DFT results

| compound | space group | functional | occupation n_4d per Pd atom | DOS-weighted average of E − EF over occupied Pd 4d states [eV] | occupation n_5d per Au atom | DOS-weighted average of E − EF over occupied Au 5d states [eV] |
|---|---|---|---|---|---|---|
| CaPdAu11 intermetallic | C2/m, monoclinic | r²SCAN | 9.5 | -2.53 | 9.8 | -4.18 |